First-principles data

When the (1 0 1) facet of GaZn<sub>4</sub>Ca<sub>5</sub> [P4/mmm, tetragonal] (3.5 Å thick) is calculated with SG4 (remark: doubtful: it includes the strain energy of another functional's geometry), the surface energy γ is 0.9 J/m^2.

We ran PET-OMat-S (machine-learned potential) on the (0001) facet of Cu<sub>5</sub>Ag<sub>2</sub> [R-3m, rhombohedral] (14.8 Å thick) and found that its surface energy γ is 0.7 J/m^2.

When the (1 0 1) facet of La<sub>4</sub>Ba [I4/mmm, tetragonal] (7.3 Å thick) is calculated with PBEsol, the surface energy γ is 0.8 J/m^2.

When the (11-20) surface of Ba2NiCu [R3m] (6.4 Å film) is calculated with HSE06 (remark: doubtful: it includes the strain energy of another functional's geometry), the surface energy γ is 0.5 J/m^2.